Cu substituting for one Al atom at a depth of 2.2 Å in Al/Ir-terminated IrAl(110)
functional: BEEF-vdW on rescaled rev-vdW-DF2 geometries
remark: the same calculation in rev-vdW-DF2 missed its lab check on pure metals
substitution energy (Cu taken from solid Cu, Al returned to solid Al): 2.24 eV
segregation energy (from the like site 4.4 Å deep, negative if this site is favored): 0.25 eV

single Mo_Si defect 4.5 Å beneath the Si-terminated CoSi2(111) surface
functional: rev-vdW-DF2
remark: this method missed its lab check on pure metals; the thin clean slab is slightly more stable with its upper planes slid
substitution energy (Mo taken from solid Mo, Si returned to solid Si): 0.54 eV
segregation energy (from the like site 6.1 Å deep, negative if this site is favored): 0.02 eV

N substituting for one Al atom at a depth of 2.7 Å in Al-terminated γ-TiAl(110), orientation in four-atom-cell notation, N does not stay on the site upon relaxation
functional: RPBE on rescaled rev-vdW-DF2 geometries
remark: the same calculation in rev-vdW-DF2 missed its lab check on pure metals; metastable, as a structure with a displaced host atom lies lower
substitution energy (N taken from gaseous NH3 minus 3/2 H2, Al returned to solid Al): 1.06 eV
segregation energy (from the like site 5.5 Å deep, negative if this site is favored): -0.13 eV

Zn_Si in CoSi(100) (Co/Si-terminated, site depth 0.6 Å)
functional: rev-vdW-DF2
remark: this method missed its lab check on pure metals; the clean slab may be magnetic
substitution energy (Zn taken from solid Zn, Si returned to solid Si): 1.02 eV

Y on Ta's site in amorphous Ta36Si14N50, mean over sites
functional: RPBE on r2SCAN geometries
remark: not checked against measurements; a learned potential made the glass; only 1 site gave a value
substitution energy (against bulk Y and bulk Ta): -0.42 eV

C_Ti defect 1.0 Å beneath the Si-terminated (111) surface of C54-TiSi2, lattice parameters a < b < c, C moves off the lattice site on relaxation
functional: BEEF-vdW on rescaled rev-vdW-DF2 geometries
remark: the same calculation in rev-vdW-DF2 missed its lab check on pure metals; the clean surface is partly reconstructed
substitution energy (C taken from gaseous CH4 minus 2 H2, Ti returned to solid Ti): 4.29 eV

Al_Si defect 4.5 Å beneath the Mo/Si-terminated tetragonal MoSi2(110) surface
functional: r2SCAN+rVV10 on rescaled rev-vdW-DF2 geometries
remark: the same calculation in rev-vdW-DF2 missed its lab check on pure metals
substitution energy (Al taken from solid Al, Si returned to solid Si): 0.15 eV

substitutional Sb on the Rh site 0.5 Å below the Si-terminated (011) surface of MnP-type RhSi, b < a < c setting, Sb relaxes off-site
functional: rev-vdW-DF2
remark: this method missed its lab check on pure metals; metastable, as the impurity lies lower away from the site
substitution energy (Sb taken from gaseous SbH3 minus 3/2 H2, Rh returned to solid Rh): -0.20 eV

substitutional Ga atom in the top layer of W(100)
functional: RPBE on rescaled rev-vdW-DF2 geometries
remark: the same calculation in rev-vdW-DF2 missed its lab check on pure metals
substitution energy (Ga taken from gaseous GaH3 minus 3/2 H2, W returned to solid W): -2.52 eV
segregation energy (from the like site 4.6 Å deep, negative if this site is favored): -2.48 eV

N in place of one Ta atom 0.6 Å below the N-terminated ε-TaN(10-11) surface, N does not stay on-site when relaxed
functional: rev-vdW-DF2
remark: this method missed its lab check on pure metals; metastable, as the impurity lies over 1 eV lower away from the site
substitution energy (N taken from gaseous NH3 minus 3/2 H2, Ta returned to solid Ta): 2.99 eV

W in place of one Al atom in the top plane of the Al(111) surface
functional: RPBE on rescaled rev-vdW-DF2 geometries
remark: the same calculation in rev-vdW-DF2 missed its lab check on pure metals
substitution energy (W taken from solid W, Al returned to solid Al): 0.47 eV
segregation energy (from the like site 4.7 Å deep, negative if this site is favored): 0.82 eV

single Ru impurity on a subsurface Ni site 2.0 Å deep in ferromagnetic Ni(111)
functional: BEEF-vdW on rescaled rev-vdW-DF2 geometries
remark: the same calculation in rev-vdW-DF2 missed its lab check on pure metals
substitution energy (Ru taken from solid Ru, Ni returned to ferromagnetic solid Ni): 0.44 eV
segregation energy (from the like site 4.0 Å deep, negative if this site is favored): -0.02 eV

Ta_Rh defect 1.8 Å below the Rh(100) surface
functional: rev-vdW-DF2
remark: this method missed its lab check on pure metals
substitution energy (Ta taken from solid Ta, Rh returned to solid Rh): -2.39 eV
segregation energy (from the like site 3.7 Å deep, negative if this site is favored): -0.51 eV

substitutional Sn atom in the top layer of Ir(100)
functional: r2SCAN+rVV10 on rescaled rev-vdW-DF2 geometries
remark: the same calculation in rev-vdW-DF2 missed its lab check on pure metals; the real surface reconstructs, unlike this one
substitution energy (Sn taken from solid α-Sn, Ir returned to solid Ir): -1.90 eV
segregation energy (from the like site 3.8 Å deep, negative if this site is favored): -2.44 eV

single As_Si defect 4.6 Å beneath the Si-terminated NiSi2(111) surface
functional: rev-vdW-DF2
remark: this method missed its lab check on pure metals
substitution energy (As taken from gaseous AsH3 minus 3/2 H2, Si returned to solid Si): -0.01 eV

stepped Ru(10-15) with one Ru atom at a depth of 0.8 Å replaced by In
functional: RPBE on rescaled rev-vdW-DF2 geometries
remark: the same calculation in rev-vdW-DF2 missed its lab check on pure metals
substitution energy (In taken from gaseous InH3 minus 3/2 H2, Ru returned to solid Ru): -2.69 eV
segregation energy (from the like site 3.9 Å deep, negative if this site is favored): -1.96 eV